First-principles data

## ordered CuS0.5Te0.5 (P4mm, tetragonal), 2D slab, 1-layer
rev-vdW-DF2 results
remark: doubtful
density of electronic states g(E) within roughly 0.2 eV on either side of the Fermi level: 0.523 states/eV per atom

## lithium niobium osmium oxide Li2NbOsO6 (R-3, rhombohedral), Te_Os center, substitution level 1/4
GGA-PBEsol results
remark: not the ground state
density of electronic states g(E) within roughly 0.4 eV on either side of the Fermi level: 0.257 states/eV per atom
spin polarization around the Fermi energy: 0.74 %
net magnetic moment of the simulation cell (spin only): 6.994 μB
max. atomic spin moment ms: 0.959 μB

## yttrium silicide Y5Si3 (P63/mcm, hexagonal)
HSE results
density of electronic states g(E) within roughly 0.4 eV on either side of the Fermi level: 0.428 states/eV per atom

## barium bismuth oxide BaBi2O6 (Fddd, orthorhombic), W_Bi center, substitution level 1/8
r²SCAN results
computed max. energy gap near EF: 1.444 eV
computed HOMO-LUMO gap: 0.000 eV
experiment: undoped BaBi2O6 (P-31m): optical gap 2.6 eV (diffuse reflectance)

## Cs2Al2P2S (C2/m, monoclinic), (010) face, thickness t = 9.9 Å
r²SCAN results
computed minimum direct band gap: 2.024 eV

## Ca3Al2As4 (C2/c), Ga substituting for Al, 1 in 8
GGA-PBEsol results
computed max. energy gap near EF: 0.928 eV
computed HOMO-LUMO gap: 0.928 eV

## CaLaAuZn intermetallic (F-43m, cubic), (110) face, thickness t = 10.3 Å
HISS+SOC results
density of electronic states g(E) within roughly 0.2 eV on either side of the Fermi level: 0.645 states/eV per atom

## Ti6CO2 (Pnnm, orthorhombic), (001) face, thickness t = 17.8 Å
GGA-PBEsol results
density of electronic states g(E) within roughly 0.2 eV on either side of the Fermi level: 0.782 states/eV per atom

## Bi2Sb4SeTe8 (P3m1, trigonal)
r2SCAN+D4 results
computed max. energy gap near EF: 0.305 eV
computed HOMO-LUMO gap: 0.305 eV

## LiCuRuBr6 (R3)
r2SCAN+rVV10 results
max. atomic spin moment ms: 0.964 μB

## In2AlPAs2 (I-4m2, tetragonal), (100) face, thickness t = 6.2 Å
SCAN+rVV10 results
remark: doubtful: it includes the strain energy of another functional's geometry
surface energy σ: 0.85 J/m^2

## V5Cr4Zn intermetallic (P4/mmm, tetragonal), (110) face, thickness t = 4.1 Å
GGA-PBEsol results
surface energy σ: 2.88 J/m^2

## rutile SnO2, Pt_Sn center, substitution level 1/8
DD-RSH-CAM results
computed max. energy gap near EF: 4.029 eV
computed HOMO-LUMO gap: 4.029 eV
experiment: undoped SnO2 (tetragonal, P42/mnm): band gap 3.6 eV

## CaMgCu4Si2Se6Te2 (Cm, monoclinic)
r²SCAN results
mean atomic volume: 23.8 Å³ per atom

## Mo3VSe7Te (Cm, monoclinic)
HSE06+D3(BJ) results
density of electronic states g(E) within roughly 0.4 eV on either side of the Fermi level: 0.319 states/eV per atom

## La3Al3Ga (Imm2)
r²SCAN results
E_form: -0.53 eV/atom